Compound; Space group; Theory; E_form [eV atom⁻¹]
intermetallic Mg8LaPr3; P-4m2, #115; DFT (PBE); -0.11